Mg diffusion along the coincidence interface of Cu(111) with bcc Ta(110), CSL-type match of 14:10 surface cells, in-plane rotation 10.2°, Ta strain 3.1% and -2.7% by DFT-PBEsol (remark: the same calculation in r2SCAN missed its lab check; an idealized interface) → ΔE_sub of Mg relative to the most stable Mg state there 0.00 eV, substitutional magnesium–copper vacancy pair energy relative to the most stable magnesium state there 0.41 eV
Mg diffusion along the Σ5 (210)[001] symmetric tilt grain boundary in fcc Cu by DFT-r2SCAN (remark: this method missed its lab check) → ΔE_sub of Mg relative to the most stable Mg state there 0.12 eV, substitutional magnesium–copper vacancy pair energy relative to the most stable magnesium state there 0.00 eV, Mg interstitial(cy) energy relative to the Mg ground-state configuration there 0.29 eV